We ran RPBE on Mn-segregated Ru(0001)/wz-AlN(000-1) coincidence interface, N-terminated (one solute atom per 0.76 nm², with AlN strained 0.5% and 0.5% to fit a 4:3 surface-cell match at 30° rotation) (remark: not checked against measurements; an idealized interface, with no sites tried inside the AlN) and found that its E_seg at the most favorable segregation site, relative to a substitutional site in bulk Ru (negative if bound) is -0.48 eV.
We ran HSE06 on a defect pair of Sc on the Si site and Ti on the Si site (Sc_{Si}–Ti_{Si}) in 4H-silicon carbide (4H polytype, charge 0, spin 1/2, on the quasi-cubic site of Si and the quasi-cubic site of Si, about C1 symmetry, nucleus: C with 4 Si at 1.90 to 1.93 Å, 3.19 Å from the atom with the most spin) and found that its ¹³C hyperfine A-tensor eigenvalue closest to zero is 1.79 MHz, its A(¹³C) principal value (second largest in magnitude) is 2.19 MHz, its ¹³C hyperfine principal value Azz (largest in magnitude) is 11.7 MHz and its core contribution to A_iso(¹³C) is -3.45 MHz.
We ran PBEsol on Ti-doped orthorhombic Pbcn Hf0.75Zr0.25O2 with 6.25% of cation sites doped (cell and ions relaxed to zero stress, single Hf23Zr7Ti2O64 SQS cell) (remark: not checked against measurements) and found that its E − E_Pca2_1 is 52.3 meV per formula unit.
We ran rev-vdW-DF2 on the elementary step acac* + NH3* -> Hacac* + NH2* on the Ir(100) surface (Hacac: acetylacetone (enol), acac: acetylacetonate) and found that its breaking N-H bond distance at the TS is 2.36 Å, its O-H bond length in the transition state (forming bond) is 0.99 Å, its imaginary frequency of the transition state (magnitude, rigid slab) is 239 cm⁻¹, its net Bader charge of the adsorbate at the transition state is -0.66 e and its zero-point vibrational energy correction to the forward reaction barrier is -0.05 eV.